Computed values

Within HSE06 on r2SCAN geometries, an In atom (bonded to 5 O; to 4 O without the defect; 3.22 Å from the defect) at an O vacancy (charge +2; the missing O was bonded to 1 In and 3 Zn; nearest metals Zn at 1.6 Å, Zn at 2.2 Å, Zn at 2.2 Å, In at 3.2 Å and In at 3.3 Å) in non-crystalline In-Zn oxide of metal composition In:Zn = 1:2 (remark: such values missed their lab check, which had only other elements; a learned potential made the glass; includes a lasting rearrangement of the glass) is found to have a ¹¹⁵In nuclear quadrupole coupling constant (C_Q) of 199 MHz.

Within LAK on r2SCAN geometries, an In atom (neighbours O at 1.99, 2.03, 2.10 and 2.12 Å; nearest metal Zn at 2.88 Å; 2.44 Å from the defect) at an O vacancy (charge +2; the missing O was bonded to 2 In and 2 Zn; nearest metals In at 2.4 Å, In at 2.7 Å, Zn at 2.7 Å, Zn at 2.7 Å and Zn at 2.7 Å) in non-crystalline In-Zn oxide of metal composition In:Zn = 1:1 (remark: such values missed their lab check, which had only other elements; a learned potential made the glass) is found to have a ¹¹⁵In nuclear quadrupole coupling constant (C_Q) of -368 MHz and an EFG asymmetry parameter η of 0.44.

Within HSE06 on r2SCAN geometries, an In atom (bonded to 6 O; 2.66 Å from the defect) at interstitial H (charge -1; as a hydroxyl; nearest metals Ga at 2.5 Å, In at 2.7 Å, Ga at 2.7 Å, Ga at 2.9 Å and Ga at 2.9 Å) in non-crystalline In-Ga oxide of metal composition In:Ga = 1:5 (remark: such values missed their lab check, which had only other elements; a learned potential made the glass; metals trap two of the electrons, and in HSE06 such forms are almost never as stable as charge +1) is found to have a ¹¹⁵In nuclear quadrupole coupling constant (C_Q) of -279 MHz.

An In atom (bonded to 6 O; 2.94 Å from the defect) at an O vacancy (charge 0; the missing O was bonded to 2 In and 1 Ga; nearest metals In at 1.4 Å, Ga at 1.8 Å, In at 2.9 Å, In at 3.3 Å and Zn at 3.5 Å) in amorphous phase of In-Ga-Zn-O with 3:1:1 cation stoichiometry was studied in DFT-r2SCAN (remark: such values missed their lab check, which had only other elements; a learned potential made the glass; includes a lasting rearrangement of the glass), where its ¹¹⁵In nuclear quadrupole coupling constant (C_Q) equals 187 MHz and its EFG asymmetry parameter η equals 0.47.

Within HSE06 on r2SCAN geometries, an In atom (bonded to 6 O; 3.24 Å from the defect) at interstitial H (charge -1; as H on metal; nearest metals In at 1.8 Å, Zn at 2.2 Å, In at 2.8 Å, In at 3.2 Å and In at 3.2 Å) in amorphous phase of In-Ga-Zn-O with 10:1:1 cation stoichiometry (remark: such values missed their lab check, which had only other elements; a learned potential made the glass; usually not the lowest form at this charge; includes a lasting rearrangement of the glass) is found to have a ¹¹⁵In nuclear quadrupole coupling constant (C_Q) of 220 MHz.

Within HSE06 on r2SCAN geometries, an In atom (bonded to 5 O; 3.83 Å from the defect) at interstitial H (charge -1; as a hydroxyl; nearest metals Zn at 2.6 Å, In at 2.6 Å, Ga at 2.6 Å, Zn at 2.6 Å and Ga at 2.7 Å) in amorphous phase of In-Ga-Zn-O with 5:1:3 cation stoichiometry (remark: such values missed their lab check, which had only other elements; a learned potential made the glass; it may ionize in a larger cell; metals trap two of the electrons, and in HSE06 such forms are almost never as stable as charge +1; includes a lasting rearrangement of the glass) is found to have a ¹¹⁵In nuclear quadrupole coupling constant (C_Q) of 271 MHz.

An In atom (bonded to 5 O; 2.27 Å from the defect) at an O vacancy (charge +2; the missing O was bonded to 2 In and 1 Zn; nearest metals Zn at 1.9 Å, In at 1.9 Å, In at 2.3 Å, In at 3.1 Å and In at 3.2 Å) in amorphous In-Ga-Zn oxide (In:Ga:Zn = 4:1:1) was studied in DFT-r2SCAN (remark: such values missed their lab check, which had only other elements; a learned potential made the glass), where its ¹¹⁵In nuclear quadrupole coupling constant (C_Q) equals 287 MHz and its EFG asymmetry parameter η equals 0.45.

Within DFT-r2SCAN, an In atom (bonded to 5 O; to 6 O without the defect; 3.84 Å from the defect) at interstitial H (charge -1; as a hydroxyl; nearest metals In at 2.6 Å, Ga at 2.6 Å, In at 2.6 Å, In at 2.6 Å and Ga at 2.9 Å) in amorphous phase of In-Ga-Zn-O with 3:2:1 cation stoichiometry (remark: such values missed their lab check, which had only other elements; a learned potential made the glass; it may ionize in a larger cell; metals trap two of the electrons, and in HSE06 such forms are almost never as stable as charge +1) is found to have a ¹¹⁵In nuclear quadrupole coupling constant (C_Q) of 278 MHz and an EFG asymmetry parameter η of 0.40.